DFT results

AgInSn2Br6 (R3) was studied in r²SCAN+rVV10 shifted to the HSE06 gap, where its calculated absorption onset relative to the band gap equals 0.13 eV, its direct absorption onset at α = 10 μm⁻¹ equals 2.88 eV, its 589 nm absorption coefficient due to k-conserving transitions equals 0.00 per μm and its theoretical maximum power conversion efficiency of a 0.5 μm thick solar cell from direct absorption equals 12.3 %.